{"compound": "HfZr₂S₂Se₄", "space_group": "P3m1, No. 156", "system": "P dopant on a Se site (site 3 of 4), site fraction 1/16", "method": "PBE+D3(BJ)", "lattice constant a [Å]": 3.689, "c lattice constant [Å]": 17.57, "doped-site bond distance d_avg, averaged over the 3 nearest neighbours [Å]": 2.563, "atomic volume change ΔΩ/Ω0 [%]": -1.906}
{"compound": "Zr₂Ti₃N₅", "space_group": "R3̄m, No. 166", "system": "Ta dopant on a Zr site, site fraction 1/8", "method": "PBEsol", "lattice constant a [Å]": 3.068, "c lattice constant [Å]": 37.62, "doped-site bond distance d_avg, averaged over the 6 nearest neighbours [Å]": 2.191, "atomic volume change ΔΩ/Ω0 [%]": -0.682}